First-principles data

crystal & symmetry & theory & result \\
\hline
BaK$_{2}$O$_{4}$Ru & I$\bar{4}$m2, no. 119 & r²SCAN & conduction-band effective mass parallel to the ab plane 1.2 m_e; m$_{e}$* along c 2.2 m_e \\
AuIn$_{8}$Sn$_{2}$ & C2/m, no. 12 & r²SCAN & Im ε$_{inter}$ at ħω = 0.5 eV 182; Im ε$_{inter}$ at ħω = 0.75 eV 112; Im ε$_{inter}$ at ħω = 1 eV 73; Im ε$_{inter}$ at ħω = 1.25 eV 48; Im ε$_{inter}$ at ħω = 1.5 eV 38; Im ε$_{inter}$ at ħω = 2 eV 22 \\
PdI2Br & Pmmn & r2SCAN+rVV10 & average Bader charge of Pd 0.36 e; average Bader charge of I -0.05 e; average Bader charge of Br -0.25 e \\
Al$_{2}$Ga$_{9}$Mg & P6/mmm, no. 191 & r²SCAN & shortest Ga–Al distance 2.65 Å; NN Ga–Ga separation 2.77 Å; NN Mg–Mg separation 2.94 Å \\